| crystal | symmetry | system | theory | remark | result |
|---|---|---|---|---|---|
| theta-alumina | - | aluminum-site magnesium (Mg_Al), site 4i at 0.34 0 0.18 | HSE06 hybrid DFT | further charges may be stable | zero phonon line (electron capture at charge 0) 5.98 eV; relaxation energy (electron capture at charge 0) 1.29 eV; mean phonon energy (electron capture at charge 0) 76 meV; lower bound on the Huang Rhys factor (electron capture at charge 0) 16.9; classical barrier to nonradiative capture (electron capture at charge 0) 4.29 eV; emission peak if radiative (electron capture at charge 0) 4.69 eV |
| Ag2AlBSe4 | I-4 | (102) surface, ending in Se over Ag2AlBSe, from the bulk band edges | r2SCAN meta-GGA | - | ionization energy 5.78 eV |
| orthorhombic RbMoO3(IO3) (rubidium molybdenyl iodate) | Pna2_1, No. 33 | rubidium-site praseodymium (Pr_Rb) | r2SCAN with HSE06 band edges | further charges may be stable | zero phonon line (hole capture at charge +1) 2.86 eV; relaxation energy (hole capture at charge +1) 0.66 eV; emission peak if radiative (hole capture at charge +1) 2.19 eV; emission width at 300 K (hole capture at charge +1) 0.55 eV |
| InAs (indium arsenide) | - | magnesium interstitial (Mg_i), in the growth that favours it most | r2SCAN+rVV10 with HSE06 band edges | further charges may be stable | formation energy with Fermi level at valence band top (charge +2) -0.04 eV; formation energy with Fermi level at valence band top (charge +1) 0.37 eV; formation energy with Fermi level at valence band top (charge 0) 0.80 eV |
| PtPdAl3 | P-3m1, No. 164 | random substitutional alloy | r2SCAN meta-GGA | - | mean nearest neighbour distances (Pt–Pt) 2.98 Å; mean nearest neighbour distances (Pt–Pd) 2.95 Å; mean nearest neighbour distances (Pt–Al) 2.59 Å; mean nearest neighbour distances (Pd–Pd) 2.93 Å; mean nearest neighbour distances (Pd–Al) 2.60 Å |
| alpha-germanium telluride | R3m, No. 160 | tellurium-site iodine (I_Te), in the growth that favours it most | r2SCAN+rVV10 with HSE06 band edges | further charges may be stable | formation energy with Fermi level in mid gap 1.50 eV |
| ZrSi0.75Ge0.25 | Pnma, No. 62 | random substitutional alloy | r2SCAN meta-GGA | - | mixing energy 4.5 meV/atom; interaction parameter 0.048 eV per shared site; density 6.04 g/cm³; volume above Vegard's law 0.0 % |
| tetragonal intermetallic Ti2Pd2InBi | I-42d, No. 122 | (211) surface plane, outermost layer Pd, subsurface TiBi and Pd, from the bulk band edges | HSE06 hybrid DFT | - | electron affinity 3.84 eV |
| monoclinic Sr2SiS4 | P2_1/m, No. 11 | silicon vacancy (V_Si) | HSE06 hybrid DFT | By its imaginary polar vibration the perfect crystal would distort at 0 K, and these numbers are for the undistorted form | transition level above valence band (+2/0) 1.49 eV; transition level below conduction band (+2/0) 2.48 eV; transition level above valence band (0/-2) 1.61 eV; transition level below conduction band (0/-2) 2.36 eV; transition level above valence band (-2/-4) 2.48 eV; transition level below conduction band (-2/-4) 1.49 eV |
| rhombohedral scandium aluminum oxide Sc3AlO6 | R-3, No. 148 | (21-34) surface plane, outermost layer ScO, subsurface ScO2, from the bulk band edges | r2SCAN meta-GGA | - | electron affinity 1.31 eV |
| rhombohedral barium scandium oxide Ba3Sc4O9 | R-3m, No. 166 | - | r2SCAN meta-GGA | - | volume 14.4 Å³ per atom |
| monoclinic ZrTeSe | C2/m, No. 12 | - | HSE06 hybrid DFT | - | theoretical layer band gap 0.37 eV |